When In2 N5 Sc2 Y1 (space group R-3m, #166) (ordered, space group R-3m, 25% unlike pairs) is calculated with PET-OMat-S (machine-learned potential), the energy relative to the R-3m order with 0% unlike pairs is 5.263 meV/atom.